* Y2SSe2 [P-6m2]: MACE-MPA-0 (machine-learned potential) wavenumber of the lowest-lying optical phonon at the Brillouin zone centre (negative if imaginary) -51.23 cm-1
* SnMg2Br6 [C2/m]: PBE+D3(BJ) wavenumber of the lowest-lying optical phonon at the Brillouin zone centre (negative if imaginary) 37.68 cm-1
* Si5CGe4 [R3m]: PBEsol wavenumber of the lowest-lying optical phonon at the Brillouin zone centre (negative if imaginary) 60.16 cm-1
* MoZrSi [Fmmm]: PBE wavenumber of the lowest-lying optical phonon at the Brillouin zone centre (negative if imaginary) 124.2 cm-1
* CrTiSe2 [P-3m1]: PET-OMat-S (machine-learned potential) wavenumber of the lowest-lying optical phonon at the Brillouin zone centre (negative if imaginary) 158.9 cm-1
* SnGeSeTe [R3m]: PET-MAD-S 1.6 (machine-learned potential) (remark: doubtful: it relaxed to a cell whose proportions differ from the given one's by over 8%) wavenumber of the lowest-lying optical phonon at the Brillouin zone centre (negative if imaginary) 52.05 cm-1
* NiRuSi2 [Pmn2_1]: PBEsol wavenumber of the lowest-lying optical phonon at the Brillouin zone centre (negative if imaginary) 121.8 cm-1
* ordered In0.5Ga0.5S [P6_3mc]: rVV10 wavenumber of the lowest-lying optical phonon at the Brillouin zone centre (negative if imaginary) 20.67 cm-1